cubic KBr (100)/orthorhombic SrGd<sub>2</sub>O<sub>4</sub> (001) heterojunction
functional: r2SCAN+rVV10 with HSE06 band edges
remark: 4f levels left out
valence-band edge of KBr above that of SrGd<sub>2</sub>O<sub>4</sub>: -0.81 eV
conduction-band edge of KBr above that of SrGd<sub>2</sub>O<sub>4</sub>: -0.38 eV

cubic K<sub>2</sub>SnCl<sub>6</sub> (111)/hexagonal InGaO<sub>3</sub> (0001) heterojunction
functional: r2SCAN+rVV10 with HSE06 band edges
valence-band edge of K<sub>2</sub>SnCl<sub>6</sub> above that of InGaO<sub>3</sub>: -0.19 eV
conduction-band edge of K<sub>2</sub>SnCl<sub>6</sub> above that of InGaO<sub>3</sub>: 0.21 eV